First-principles data

cubic CaF2, W_i defect | r²SCAN | nearest-neighbour W–F distance, charge state +4 2.06 Å | nearest-neighbour W–F distance, charge state +3 2.13 Å | nearest-neighbour W–F distance, charge state +2 2.20 Å | nearest-neighbour W–F distance, charge state +1 2.22 Å | nearest-neighbour W–F distance, charge state 0 2.24 Å